vdW-DF-C09 run on intermetallic Co6NiTa2V2 (space group #156) finished: near-Fermi-level density of states (DOS, window half-width ≈ 0.4 eV) = 0.918 states/eV per atom